Calculated properties

Pb substituting for Bi in rhombohedral BiFeO3 (R3c) (1 in 6) was studied in DFT-PBE, where its length of lattice vector a equals 5.599 Å, its c-axis length equals 13.98 Å, its mean dopant–neighbour distance over the 6 closest atoms equals 2.571 Å and its change in average atomic volume equals -0.962 %.